- K2Na4Be2O5 in P42/mnm, (111) surface: DFT-r2SCAN surface formation energy 0.66 J/m²
- magnesium aluminum oxide spinel in Fd3̄m, #227: DFT-r2SCAN calculated bandgap 6.20 eV